Within PET-OMat-S (machine-learned potential), SnSiO4 (Cmmm) (with the lattice vectors of SnGeO4) is found to have a compression modulus of 137 GPa. A 2D slab of Pt3S3Te2Se (biaxially strained in plane by +2%) was studied in DFT (LDA) (remark: doubtful), where its ionization potential (IP) equals 5.23 eV. Within hybrid DFT (HSE06), Ge is found to have a computed minimum direct band gap of 0.178 eV. kesterite SnZnCu2S4 (+2% (001) biaxial strain) was studied in PET-OMat-S (machine-learned potential), where its E_strain equals 3.728 meV atom⁻¹ and its half-trace of the in-plane stress tensor (compression negative) equals 1.439 GPa. Within DFT-PBEsol, In3P2As (I-4m2) (+1.6% (100) biaxial strain) is found to have an E_strain of 5.014 meV atom⁻¹ and a half-trace of the in-plane stress tensor (compression negative) of 1.858 GPa. InGa3As4 (Amm2) (+4.5% biaxial strain in the (001) plane) was studied in DFT (r2SCAN), where its unit-cell parameter a equals 4.271 Å, its b equals 8.545 Å, its unit-cell edge length c equals 11.08 Å, its calculated density equals 5.121 g/cm^3, its average nearest-neighbor distance ⟨dNN⟩ equals 2.516 Å and its minimum distance from As to its nearest neighbors equals 2.485 Å. Within DFT-PBE, C3Si2 (R3m) (+1.5% equibiaxial strain in (0001), other strain components zero) is found to have a computed band gap of 0.75 eV. Within DFT-PBE, LiYHf2O6 (P4/mmm) is found to have an electron effective mass m* of 0.51 m_e. Within GW (G0W0 from PBE), GaInSc2N4 (Pmm2) is found to have a computed minimum direct band gap of 2.880 eV. Within DFT (LDA), a 2D slab of BiSbSTe2 (biaxially strained in plane by +1%) is found to have a computed minimum direct band gap of 0.960 eV. Within PET-MAD-S 1.6 (machine-learned potential), Sc3Ga5BAl3N12 (P31m) (-3% biaxial strain in the (10-10) plane) is found to have a cell volume per atom of 10.9 A^3/atom. Within PBE0@PBE, SrMg2N2 (P-3m1) is found to have a computed minimum direct band gap of 3.416 eV. In2NAs (P3m1) was studied in DFT-PBEsol, where its calculated density equals 6.217 g/cm^3, its average nearest-neighbor distance ⟨dNN⟩ equals 2.290 Å, its unit-cell parameter a equals 3.865 Å, its unit-cell edge length c equals 6.577 Å and its average distance from the In site to the atoms in its nearest-neighbour shell equals 2.262 Å. Within DFT-PBE, Na2CuClBr2 (P3m1) is found to have an electron effective mass m* of 0.31 m_e. W3Ti3C5 (Cm) (+2.4% (001) biaxial strain) was studied in PET-OMat-S (machine-learned potential), where its cell volume per atom equals 11.5 A^3/atom. TiGe2TaO6 (Fm-3m) (under an applied pressure of 16 GPa) was studied in DFT-PBEsol, where its computed band gap equals 0.00 eV.